GGA-PBEsol run on α-cristobalite SiO2(101) with 4.9 single silanols per nm², band of the umbrella of CH3 bonded to Si (3 modes per cell) at the reacting site before the step O-SiMe3* + GaMe3 → O-GaMe2* + SiMe4 (earlier: SiMe3(NMe2) binds at O-H and loses NMe2 as HNMe2), 1.6 nm² cell (remark: not checked against measurements; rough, from few k-points) finished: infrared intensity (per cell, summed over both in-plane directions) = 99 km/mol
PBEsol on HSE06 geometries run on beta-Ga2O3 in C2/m, Mg on Ga's site next to Zn on Ga's site, charge 0, spin 1, on the Ga site with 4 O at a mean 1.84 Å and the Ga site with 6 O at a mean 2.00 Å, about C1 symmetry, nucleus: Ga with 4 O at 1.81 to 1.89 Å, 1.89 Å from the atom with the most spin (remark: the ground state is unsure) finished: quadrupole coupling eQVzz/h of ⁶⁹Ga = 21.5 MHz, net spin on the atom (in its Voronoi cell) = -0.004 electrons
RPBE run on substitutional Mo at the Σ5(310)[001] symmetric tilt grain boundary in fcc Cu, one Mo per 0.20 nm² of grain boundary, 0 K tensile test along the boundary normal without Poisson contraction, 40-site bicrystal, smallest width 3.6 Å, boundary separation 12 Å, strain referenced to the pristine bicrystal length, tensile positive finished: normal stress (at 0% strain) = 0.1 GPa, normal stress (at 3% strain) = 4.3 GPa, normal stress (at 6% strain) = 7.8 GPa, normal stress (at 9% strain) = 10.8 GPa, normal stress (at 12% strain) = 13.0 GPa, normal stress (at 15% strain) = 14.7 GPa
LAK on r2SCAN geometries run on amorphous indium gallium zinc oxide with an atomic ratio of In:Ga:Zn = 2:1:1, O atom (bonded to 1 In and 2 Ga; 3.02 Å from the defect) at an O vacancy (charge 0; the missing O was bonded to 3 In and 1 Zn; nearest metals In at 1.8 Å, Zn at 2.1 Å, In at 2.3 Å, In at 2.3 Å and Ga at 3.3 Å) (remark: such values missed their lab check; a learned potential made the glass; the sign means little, as η is near 1) finished: quadrupole coupling C_Q of ¹⁷O = -4.78 MHz
ωB97M-V//ωB97X-D3(BJ) run on gas-phase dissociative electron attachment e⁻ + V(NtBu)H3 → VH3 + NtBu⁻ (remark: not checked against measurements; unsure, as CCSD(T) disagrees; the double hybrid and the other functionals disagree) finished: thermochemical threshold energy at 0 K = 3.58 eV
RPBE//rev-vdW-DF2 run on surface reaction SiHCl3* → SiHCl2* + Cl* on NiSi (111), Ni/Si-terminated, carrying 6.9 Cl per nm² beforehand, slab cell with a surface area of 1.16 nm² (remark: the layer rearranges into a higher form than its reference, and a lower one may exist; the reactant is unbound in this method, so this means little) finished: activation barrier from the adsorbed reactant = 2.84 eV
HSE06 on r2SCAN geometries run on amorphous In-Ga-Zn oxide (In:Ga:Zn = 3:1:1), In atom (bonded to 6 O; 3.50 Å from the defect) at interstitial H (charge +1; as a hydroxyl; nearest metals In at 2.5 Å, Ga at 2.6 Å, Zn at 2.6 Å, In at 2.6 Å and In at 2.7 Å) (remark: such values missed their lab check, which had only other elements; a learned potential made the glass) finished: quadrupole coupling C_Q of ¹¹⁵In = 288 MHz
r²SCAN run on TaB2 in P6/mmm, Au migration by the vacancy mechanism, on Ta's site, paired with a vacancy of Ta (remark: not checked against measurements; the ideal crystal is unstable in this method; activation energies built on it missed their lab check) finished: migration barrier (within the (001) plane) = 5.69 eV, upper bound on the migration barrier (in all three dimensions) = 7.95 eV, top of the highest hop in which the guest moves (above the lowest guest-vacancy pair) = 5.69 eV
r2SCAN on HSE06 geometries run on C in Fd-3m, Si-vacancy complex (VC–SiC), charge -1, spin 1/2, about C2h symmetry, nucleus: Si with 6 C at 1.95 to 1.98 Å, part of the defect, 1.98 Å from the atom with the most spin finished: net spin on the atom (in its Voronoi cell) = 0.015 electrons
optB86b-vdW on r2SCAN geometries run on Ni2Si in Pnma, K-for-Si substitution (KSi) (remark: not checked against measurements) finished: solution energy (against bulk K and bulk Si) = 5.58 eV
RPBE//rev-vdW-DF2 run on elementary step HCHO* → CH2* + O* on CH2CHCH2-covered Ru(0001) with 2.9 preadsorbed CH2CHCH2 per nm², slab cell with a surface area of 1.02 nm² finished: activation barrier from the adsorbed reactant = 0.75 eV, reverse activation barrier from the separately adsorbed products = 1.74 eV, energy of the transition state less that on the clean surface, both relative to the gas = 0.07 eV
r2SCAN on r2SCAN+rVV10 geometries run on clean wurtzite ZnO(10-10), C atom (in C4H10N; bonded to 3 H and C; one of 2 alike) of the adsorbed product of the step SiH2(NEt2)2 → SiH2(NEt2)* + NEt2*, adsorption density 0.75 nm⁻² (remark: the product may have lower forms) finished: Bader charge of C (ground state) = 0.02 e, Bader charge of C (with the core hole, counting its charge) = -1.09 e, adsorbate's gain of Bader electrons with the core hole (which overstates the charge transfer) = 0.17, range of the initial-state C 1s shifts over the like atoms (highest less lowest) = 0.30 eV
G0W0@ωB97X-D3(BJ)//ωB97X-D3(BJ) run on gaseous Rh(MeCp)2, name: bis(methylcyclopentadienyl)rhodium (remark: not checked against measurements) finished: binding energy of occupied level 19 (counted from the highest, with levels of like energy grouped) = 14.4 eV, binding energy of occupied level 20 (counted from the highest, with levels of like energy grouped) = 14.5 eV, binding energy of occupied level 21 (counted from the highest, with levels of like energy grouped) = 14.7 eV, binding energy of occupied level 22 (counted from the highest, with levels of like energy grouped) = 16.6 eV, binding energy of occupied level 23 (counted from the highest, with levels of like energy grouped) = 17.5 eV, binding energy of occupied level 24 (counted from the highest, with levels of like energy grouped) = 17.8 eV
r²SCAN run on cubic ZnS, H–Cl defect pair (H_i–Cl_S), charge 0, C2v symmetry, atom: the defect's Cl, with 4 Zn and 1 H as neighbours finished: single-atom (Einstein) wavenumber (stiffest axis, with all other atoms held) = 240 cm-1, single-atom (Einstein) wavenumber (middle axis, with all other atoms held) = 214 cm-1, single-atom (Einstein) wavenumber (softest axis, with all other atoms held) = 110 cm-1
r²SCAN run on GaSb in F-43m, tensile loading in the [111] direction, uniaxial stress state (remark: past the first instability in r2SCAN) finished: volume change (at 15% tensile strain) = 11.7 %, volume change (at 16% tensile strain) = 12.7 %, volume change (at 17.5% tensile strain) = 14.2 %, volume change (at 20% tensile strain) = 16.9 %
r²SCAN run on fcc Al Σ5(001) twist GB with O solute, interstitial, 1.25 solute atoms/nm² (remark: the solute changed the boundary's structure) finished: shortest O-Al distance = 1.88 Å, expansion normal to the boundary, relative to the clean one = 0.04 Å